We ran r²SCAN on RbVMoO6 [Pnma] and found that its formation energy from the elements is -2.33 eV per atom.
When BaMn3Co8Sn3As2 [P4/mmm] is calculated with r²SCAN (remark: the magnetic order is undecided), the largest atomic magnetic moment is 3.43 μ_B, the Js is 0.00 T, the modulus of the electron spin polarization P(EF) is 0.00 % and the energy gain of the FM state over the most stable alternative spin configuration is -2 meV per magnetic atom.
When Hf₅O₉S [P-1] is calculated with r²SCAN, the ρ is 9.83 g/cc, the E_compound − E_competing phases is 52 meV per atom and the cohesive energy is 7.57 eV per atom.
When V₂Ru [I4/mmm] is calculated with r²SCAN, the formation energy from the elements is -0.38 eV per atom.
When Y₂Zr₅O₁₃ [R3] is calculated with HSE, the calculated VBM–CBM gap is 5.49 eV.
When Li₁₇Zn₁₅N₁₆ [Cmm2] is calculated with r²SCAN, the calculated VBM–CBM gap is 0.00 eV.
When gadolinium tantalate [P2₁/c] is calculated with HSE06, on the structure from r²SCAN, of the electrons alone, at long wavelengths, the n_max − n_min is 0.047 and the n is 2.096.
When Ti2Cd4N [P-3m1] is calculated with r²SCAN, the formation energy from the elements is -0.65 eV per atom.
When Tl2Ge7S8 [P21/c] is calculated with vdW-DF3-opt2, the atomic volume is 22.5 Å^3/atom.
We ran r²SCAN on the (11-20) face of Mn₆Co₁₃ [R-3] and found that its γ_surf is 2.58 J m-2.
We ran HSE on zinc-blende ruthenium carbide and found that its calculated VBM–CBM gap is 1.30 eV.
We ran DD-RSH-CAM on TbEr3Br6 [P2/m] (remark: 4f levels left out) and found that its calculated Eg (DD-RSH-CAM) is 1.76 eV.
We ran HSE on Cu₂CdSiS₄ [I-42m] and found that its calculated VBM–CBM gap is 2.37 eV. Experiment gives Cu2CdSiS4 (wurtz-stannite, Pmn21) a band gap of 2.45 eV (300 K, indirect).
When the (0001) face of Sr₄O₃F₂ [R-3m] is calculated with r²SCAN, the γ_surf is 0.30 J m-2.
When TlIn₇P₈S₃₂ [P2] is calculated with HSE06+D3, the formation energy from the elements is -0.44 eV per atom.
We ran r²SCAN on the (010) surface of La2NiCu2 [Cmcm] (no spin) and found that its γ_surf is 0.59 J m-2.